Calculated properties

1. TlCdFe2Cl8 (space group P1): r2SCAN+U+rVV10 saturation magnetisation μ_0M_s 0.036 T